Computed values

* BaSc₂ZrS₆ (barium scandium zirconium sulfide) in P312: r2SCAN+rVV10 magnetic moment 0.0 μB per atom
* TlCuMnO2 in Ima2: DFT (r2SCAN) magnetic moment 0.0 μB per atom
* KSbSe₂ in C2/c: r2SCAN+rVV10 magnetic moment 0.0 μB per atom
* RhSn4 in P21/m: DFT (r2SCAN) magnetic moment 0.0 μB per atom
* Mn₂As (manganese arsenide) in P4/nmm: DFT (r2SCAN) (remark: the magnetic order is undecided) magnetic moment 0.0 μB per atom
* LaRh₂Sn₂ intermetallic in P4/nmm: DFT (PBE) magnetic moment 0.0 μB per atom
* C₂N₂S in Cmce: r2SCAN+D4 magnetic moment 0.0 μB per atom
* CaCuOBr in R-3m: DFT (r2SCAN) magnetic moment 0.0 μB per atom
* Cs3Fe4S6 in C2/m: DFT (r2SCAN) magnetic moment 0.0 μB per atom
* Cs₃TlCl₆ (cesium thallium chloride) in F4̄3m: DFT (r2SCAN) magnetic moment 0.0 μB per atom
* Mg₇Si₂Te₃ in Imm2: DFT (PBE) magnetic moment 0.0 μB per atom
* MnGe₂F₆ in P4₂/m: r2SCAN+U magnetic moment 0.0 μB per atom
* CsCrCl₃ (cesium chromium chloride) in C2/c: r2SCAN+U+rVV10 magnetic moment 0.0 μB per atom
* Ca₂(O₂)₃ in R3̄c: DFT (r2SCAN) (remark: the magnetic order is undecided) magnetic moment 0.1 μB per atom
* Li2MnO2 in P-3m1: DFT (PBE) magnetic moment 0.0 μB per atom
* Tl₂HfF₆ (thallium hafnium fluoride) in P6̄2m: hybrid DFT (HSE06) magnetic moment 0.0 μB per atom